Computed values

formula & symmetry & theory & remark & enthalpy of mixing ΔH_mix from the Pmmm end members Pb3CdS4 and Pb3CdTe4 [meV atom⁻¹] \\
\hline
CdPb3TeS3 & Pmmm & SevenNet-l3i5 (machine-learned potential) & doubtful: the cell and its end members may not have kept one structure & 52.26 \\